First-principles data

r2SCAN+rVV10 on rescaled rev-vdW-DF2 geometries predicts that substitutional Br on one Al site 4.7 Å below the Al-terminated θ-CuAl$_{2}$(001) surface (remark: the same calculation in rev-vdW-DF2 missed its lab check on pure metals) has a substitution energy of Br for Al (Br referenced to gas-phase HBr minus ½ H$_{2}$, Al to solid Al) of 2.43 eV. r2SCAN+rVV10 on rescaled rev-vdW-DF2 geometries gives the MnP-type RhSi(011) slab with one Al-for-Si substitution 1.4 Å from its Si-terminated surface (shortest axis b, longest axis c) (remark: the same calculation in rev-vdW-DF2 missed its lab check on pure metals) an Al-for-Si substitution energy vs. solid aluminum and silicon of 0.43 eV and a segregation energy E$_{seg}$ with respect to the same type of site at a depth of 4.2 Å (negative if this site is favoured) of 0.15 eV. rev-vdW-DF2 gives Nb in place of one Si atom in the top plane of the Si-terminated tetragonal MoSi2(112) surface (remark: this method missed its lab check on pure metals) a Nb-for-Si substitution energy vs. solid niobium and silicon of 1.19 eV and a segregation energy E$_{seg}$ with respect to the same type of site at a depth of 4.4 Å (negative if this site is favoured) of -0.36 eV. rev-vdW-DF2 predicts that Zn_Cu in the outermost atomic layer of Cu(110) (remark: this method missed its lab check on pure metals) has a Zn-for-Cu substitution energy vs. solid zinc and copper of -0.56 eV and a segregation energy E$_{seg}$ with respect to the same type of site at a depth of 3.7 Å (negative if this site is favoured) of -0.35 eV. BEEF-vdW on rescaled rev-vdW-DF2 geometries gives O in place of one Si atom 3.1 Å below the Si-terminated C54-TiSi2(111) surface (axes a < b < c, O relaxes off the site) (remark: the same calculation in rev-vdW-DF2 missed its lab check on pure metals; the clean surface is partly reconstructed) a ΔE for host + H$_{2}$O(g) → host with O replacing one Si + H$_{2}$(g) + Si(s) of 1.56 eV and a segregation energy E$_{seg}$ with respect to the same type of site at a depth of 4.4 Å (negative if this site is favoured) of -0.31 eV. RPBE on rescaled rev-vdW-DF2 geometries predicts that Mg_Ni in the outermost plane of δ-Ni$_{2}$Si(100) (Ni termination) (shortest axis b, longest axis c) (remark: the same calculation in rev-vdW-DF2 missed its lab check on pure metals; the clean slab may be magnetic; run without spin, though it may be magnetic) has an incorporation energy of Mg in place of Ni with respect to crystalline Mg and ferromagnetic crystalline Ni of -0.24 eV. PBEsol on r2SCAN geometries predicts that W-site Ta in amorphous W$_{4}$N (mean across local environments, one per site) (remark: not checked against measurements; a learned potential made the glass) has an E$_{sub}$ (vs. bulk Ta and bulk W) of -0.39 eV. BEEF-vdW on rescaled rev-vdW-DF2 geometries predicts that Cu substituting for one Ru atom at a depth of 4.3 Å in Al-terminated RuAl(100) (remark: the same calculation in rev-vdW-DF2 missed its lab check on pure metals) has a Cu-for-Ru substitution energy vs. solid copper and ruthenium of 0.25 eV. RPBE on rescaled rev-vdW-DF2 geometries predicts that Ru in place of one Pt atom 1.0 Å below the Si-terminated PtSi(011) surface (axes b < a < c) (remark: the same calculation in rev-vdW-DF2 missed its lab check on pure metals) has a Ru-for-Pt substitution energy vs. solid ruthenium and platinum of 0.26 eV and a segregation energy E$_{seg}$ with respect to the same type of site at a depth of 4.0 Å (negative if this site is favoured) of 0.42 eV. rev-vdW-DF2 gives the IrAl(110) slab with one N atom substituted at the Ir site 4.4 Å below its Al/Ir-terminated surface (N moves off-site on relaxation) (remark: this method missed its lab check on pure metals) a substitutional impurity formation energy (μ_N set by gaseous NH$_{3}$ minus 3/2 H$_{2}$, μ_Ir by bulk solid Ir) of 3.63 eV. rev-vdW-DF2 gives B in place of one N atom in the top plane of the TiN(100) surface (remark: this method missed its lab check on pure metals) a substitution energy (B taken from gaseous BH3 minus 3/2 H2, N returned to gaseous NH3 minus 3/2 H2) of 0.79 eV and a segregation energy E$_{seg}$ with respect to the same type of site at a depth of 4.3 Å (negative if this site is favoured) of 0.02 eV. RPBE on rescaled rev-vdW-DF2 geometries gives N in place of one Al atom 2.9 Å below the Al-terminated NiAl(100) surface (N relaxes off the site) (remark: the same calculation in rev-vdW-DF2 missed its lab check on pure metals; the clean slab may be magnetic; run without spin, though it may be magnetic; a host atom moved far off its site; metastable, as a structure with a displaced host atom lies lower) a substitutional impurity formation energy (μ_N set by gaseous NH$_{3}$ minus 3/2 H$_{2}$, μ_Al by bulk solid Al) of 3.45 eV. RPBE on rescaled rev-vdW-DF2 geometries gives Pt_Pd in the outermost atomic layer of Pd(111) (remark: the same calculation in rev-vdW-DF2 missed its lab check on pure metals) a Pt-for-Pd substitution energy vs. solid platinum and palladium of 0.00 eV and a segregation energy E$_{seg}$ with respect to the same type of site at a depth of 4.5 Å (negative if this site is favoured) of 0.09 eV. rev-vdW-DF2 predicts that Ta substituting for one Ir atom at a depth of 3.5 Å in Si-terminated IrSi(011) (shortest axis b, longest axis c) (remark: this method missed its lab check on pure metals) has a Ta-for-Ir substitution energy vs. solid tantalum and iridium of 0.70 eV. r2SCAN+rVV10 on rescaled rev-vdW-DF2 geometries predicts that Al substituting for one Nb atom at a depth of 4.1 Å in Si-terminated NbSi$_{2}$(10$\bar{1}$2) (remark: the same calculation in rev-vdW-DF2 missed its lab check on pure metals) has an Al-for-Nb substitution energy vs. solid aluminum and niobium of 3.30 eV. RPBE on rescaled rev-vdW-DF2 geometries gives substitutional W at the Ru site 2.2 Å below the Ru/Si-terminated (110) surface of CsCl-type RuSi (remark: the same calculation in rev-vdW-DF2 missed its lab check on pure metals) a W-for-Ru substitution energy vs. solid tungsten and ruthenium of 2.10 eV and a segregation energy E$_{seg}$ with respect to the same type of site at a depth of 4.2 Å (negative if this site is favoured) of 0.31 eV. r2SCAN+rVV10 on rescaled rev-vdW-DF2 geometries gives substitutional Ni at a lattice site 4.5 Å below the stepped Rh(211) surface (remark: the same calculation in rev-vdW-DF2 missed its lab check on pure metals; the slab may have a lower magnetic state) a substitution energy relative to bulk Rh and ferromagnetic bulk Ni of 0.29 eV. RPBE on rescaled rev-vdW-DF2 geometries predicts that Br substituting for one Co atom in the top layer of Co/Si-terminated CoSi$_{2}$(110) (Br moves off-site on relaxation) (remark: the same calculation in rev-vdW-DF2 missed its lab check on pure metals) has a formation energy of substitutional Br on the Co site, with μ_Br from gas-phase HBr − ½ H$_{2}$ and μ_Co from ferromagnetic bulk Co of 0.53 eV and a segregation energy E$_{seg}$ with respect to the same type of site at a depth of 3.8 Å (negative if this site is favoured) of -4.04 eV. RPBE on rescaled rev-vdW-DF2 geometries predicts that a single O-for-Al substitution 4.1 Å under the mixed Al–Co termination of CoAl(110) (O moves off-site on relaxation) (remark: the same calculation in rev-vdW-DF2 missed its lab check on pure metals) has a ΔE for host + H$_{2}$O(g) → host with O replacing one Al + H$_{2}$(g) + Al(s) of 4.73 eV. RPBE on r2SCAN geometries predicts that Ta-site Sn in amorphous Ru$_{37}$Ta$_{37}$N$_{26}$ (mean across local environments, one per site) (remark: not checked against measurements; a learned potential made the glass; only 2 sites gave a value) has an E$_{sub}$ (vs. bulk Sn and bulk Ta) of 2.56 eV. BEEF-vdW on rescaled rev-vdW-DF2 geometries gives Zn substituting for one Ta atom at a depth of 4.0 Å in Al-terminated Al$_{3}$Ta(110) (remark: the same calculation in rev-vdW-DF2 missed its lab check on pure metals) a Zn-for-Ta substitution energy vs. solid zinc and tantalum of 1.88 eV. RPBE on rescaled rev-vdW-DF2 geometries predicts that a single Ge-for-Al substitution 4.9 Å under the mixed Al–Sc termination of Al$_{3}$Sc(111) (remark: the same calculation in rev-vdW-DF2 missed its lab check on pure metals) has a Ge-for-Al substitution energy vs. solid germanium and aluminum of 0.07 eV. r2SCAN+rVV10 on rescaled rev-vdW-DF2 geometries gives substitutional Sn at a site 0.7 Å below the Ru(10$\bar{1}$0) surface (Sn moves off-site on relaxation) (remark: the same calculation in rev-vdW-DF2 missed its lab check on pure metals) a substitutional energy of Sn at the Ru site (reference states: crystalline α-Sn and Ru) of -1.45 eV and a segregation energy E$_{seg}$ with respect to the same type of site at a depth of 4.6 Å (negative if this site is favoured) of -2.20 eV. rev-vdW-DF2 predicts that the Ta_Si defect in the topmost plane of the Si-terminated (111) surface of NiSi$_{2}$ (Ta moves off-site on relaxation) (remark: this method missed its lab check on pure metals) has a Ta-for-Si substitution energy vs. solid tantalum and silicon of 0.82 eV and a segregation energy E$_{seg}$ with respect to the same type of site at a depth of 4.6 Å (negative if this site is favoured) of 0.04 eV.